Calculations on the gas-phase ligand exchange ZnCl2 + Al(N(CH3)2)3 → Zn(N(CH3)2)Cl + Al(N(CH3)2)2Cl with PBE0-D3(BJ)//ωB97X-D3(BJ) (remark: not checked against measurements) yield a ΔH of reaction at 298 K of 30.6 kJ mol⁻¹. With DFT-HSE06, we obtain for Ga on Si's site next to Se on Si's site in diamond cubic Si (Fd-3m) (in its lowest form at each charge) a lowest eigenvalue of the elastic dipole tensor in charge state 0 (positive for lattice expansion) of 2.1 eV, a second-largest principal component of the elastic dipole tensor for charge state 0 (positive if the defect expands the lattice) of 5.7 eV and a highest principal component of the elastic dipole tensor, P_max (charge state 0, positive for expansion of the host) of 5.7 eV. Calculations on Zn2SnO4 (P4122) with 12.5% of the Zn sites occupied by Ge (3.1×10²¹ cm⁻³) (periodic array of neutral dopants, site beside 4 O, at the undoped r2SCAN lattice, site symmetry 2, no spin-orbit coupling) with LAK on r²SCAN geometries (remark: not checked against measurements; another form is close in energy, and other methods may prefer it) yield a shift caused by doping in the lowest of the levels split from the top of the valence band of -0.056 eV, a share of the valence-band-edge spectral weight in the lowest split level of 47 %, a shift of the second-lowest VBM sublevel (doped − undoped) of 0.016 eV and a weight of the second-lowest split VBM level in the spectral function of 43 %. Calculations on aluminum-site boron adjacent to a vacant nitrogen site in wurtzite AlN (P63mc) (charge +3, Cs symmetry, local vibrational mode: the 2nd highest of 2) with DFT-r2SCAN (remark: may lie within the host's longitudinal optical band) yield a KE(defect B)/KE(mode) of 0.54, a fraction of the mode's kinetic energy on one N atom 1.54 Å from the defect B atom of 0.10, a kinetic energy distribution (KED) fraction for the more strongly contributing of 2 N atoms located 1.52 Å from the defect B of 0.09, a fractional contribution to the mode's kinetic energy from the smaller contributor of 2 nitrogen atoms 1.52 Å from the defect's boron of 0.06 and an angle between the c axis and the displacement of the defect B atom of 22 °. With DFT-HSE06, we obtain for zirconium-site tin in monoclinic ZrO2 (charge -1, spin 1/2, about C1 symmetry, nucleus: Sn with 6 O at 2.07 to 2.37 Å, part of the defect and with the most spin) (remark: this charge is never the stable one) an integrated spin magnetization in the atom's Voronoi volume of 0.399 electrons, a s-orbital spin population in the atom's PAW sphere of 0.515 electrons, a p-orbital spin population in the atom's PAW sphere of 0.040 electrons, a Nd↑ − Nd↓ in the atom's PAW sphere of -0.003 electrons and a f-orbital spin population in the atom's PAW sphere of 0.002 electrons. With a mean-field microkinetic model on RPBE//rev-vdW-DF2 (worse than guessing on published processes), we obtain for thermal ALD of TiSi2 on Si-terminated C49-TiSi2(021) (axes a < c < b) from Ti(CH3)Cl3, then SiH4 (doses: 10 Pa for 2 s then 100 Pa for 10 s, with 5 s purges) (remark: this model missed its lab check; the model has no sink for the precursor's carbon, so any that stays limits growth; no growth of TiSi2; that may be false, as this functional puts deposition too far uphill) a net Si atom uptake per ALD cycle at 400 °C of 0.00 atoms/nm² and a net Ti atom uptake per ALD cycle at 400 °C of 0.00 atoms/nm². With DD-PBE0 on HSE06 geometries, we obtain for silicon-site scandium in β-Si3N4 (charge 0, spin 1/2, about Cs symmetry, nucleus: Si with 4 N at 1.71 to 1.74 Å, 1.74 Å from the atom with the most spin, the higher in isotropic coupling's size of 2 such) an integrated spin magnetization in the atom's Voronoi volume of 0.000 electrons. Calculations on an added N atom (bonded to 1 Ti at 1.77 Å and 1 Ta at 1.88 Å with an angle of 169°; 2.0 Å into the amorphous Ta2O5 from the electrode's outer plane) at N on O's site (2.0 Å into the amorphous Ta2O5 from the electrode's outer plane) in a stack of a-Ta2O5 between two TiN(001) contacts (5.2 extra O/nm²) with LAK ΔSCF on r²SCAN geometries (remark: atoms' shifts narrowly missed their lab check; one small model of the interface) yield a Fermi-level-referenced N 1s binding energy (calibrated with one measured line) of 395.22 eV and a N 1s XPS chemical shift from the mean line of the electrode interior in the defect-free stack of -1.98 eV. Calculations on CH3O on Ir(111) precovered with C5HF6O2 (hfac) at 1.9 per nm² (1.61 nm² cell, hfac: hexafluoroacetylacetonate) with optB88-vdW//rev-vdW-DF2 (remark: the same calculation in rev-vdW-DF2 missed its lab check on clean surfaces) yield a ΔE_form with CH4, H2O and H2 gases as the energy reference of 0.95 eV. Calculations on an N vacancy near the interface of h-BN on monolayer WSe2 (5.1 Å into the h-BN from interface 1, at a site bonded to 3 B) with TASK (remark: one site in one model; shallow levels aren't counted; includes a wider rearrangement of the stack) yield a stable charge state q for all Fermi levels in the gap of the WSe2 monolayer of 1 e. Calculations on Al(CH3)3 adsorbed on Al/Ir-terminated IrAl(110) precovered with 2.9 CH2CHCH2 per nm² (1.02 nm² cell) with RPBE//rev-vdW-DF2 (remark: the same calculation in rev-vdW-DF2 missed its lab check on clean surfaces; a bond is so stretched that an adsorbate may be little more than its pieces; an adsorbed state may be short-lived; it may split as it lands) yield an energy of adsorption (negative = exothermic) of 0.08 eV and an adsorption energy relative to that on the clean surface (positive = destabilized) of 0.85 eV. With r²SCAN molecular dynamics, we obtain for the recoil ejection of Si(CH3)3 from the surface of amorphous SiO2 with 2.1 OSiMe3 and 2.1 OH per nm² (kick along the outward normal to the group Si(CH3)3 as a whole, which has 1 Si-O bond to the surface and whose Si lies 2.09 Å below the highest atom, 1.45 nm² cell at 0 K, one trajectory after a recoil of 11.59 eV) (remark: a learned potential made the glass) a vertical displacement of Si(CH3)3 at 10.3 fs of 0.550 Å, a vertical displacement of Si(CH3)3 at 20.8 fs of 1.06 Å, a vertical displacement of Si(CH3)3 at 31.3 fs of 1.5 Å, a vertical displacement of Si(CH3)3 at 44.8 fs of 2 Å, a vertical displacement of Si(CH3)3 at 61.3 fs of 2.52 Å and a vertical displacement of Si(CH3)3 at 80.8 fs of 3.01 Å.